DFT results

Ag$_2$Se (silver selenide) (space group I4$_1$32)
functional: PBE
mass density: 1.42 g/cm³
energy above the lowest-energy combination of other phases: 213 meV/atom
cohesion energy: 2.44 eV per atom
experimental value: Ag2Se (P212121): density = 8 g/cm³, cohesive energy = 2.91 eV per atom (heats of formation)

KThBe2As3 (space group I4mm)
functional: PBE
magnetic moment per atom: 0.00 μ_B/atom